Calculated properties

MACE-MPA-0 (machine-learned potential) predicts that Ba3Nb2O9Sn [P4/mmm] has an elastic constant C44 of 66.04 GPa, a Poisson's ratio (Hill average) of 0.261, a longitudinal speed of sound in a polycrystal of 5.920 km/s, a transverse speed of sound in a polycrystal of 3.368 km/s and an elastic Debye temperature of 456.2 K.